Computed values

[LAK on r²SCAN geometries] amorphous InGaZnO4, O atom (bonded to 1 In, 2 Ga and 1 Zn; 3.89 Å from the defect) at interstitial H (charge -1; as H on metal; nearest metals Ga at 1.8 Å, In at 2.0 Å, Ga at 2.9 Å, In at 2.9 Å and In at 3.0 Å) (remark: such values missed their lab check; a learned potential made the glass; usually not the lowest form at this charge): ¹⁷O NMR quadrupolar coupling parameter C_Q = 3.23 MHz